| Crystal | Case | Theory | Remark | Interatomic distance of the newly created Mg-O bond in the reaction product [Å] |
|---|---|---|---|---|
| hydroxylated wz-ZnO ((10-10)) with surface densities of 3.0 terminal OH, 3.0 bridging OH and 3.0 H2O per nm² | reaction O-H* + MgCp2 → O-Mg(C5H5)* + CpH (first ligand exchange), 1.34 nm² supercell | r2SCAN+rVV10 | other bonds change too | 1.95 |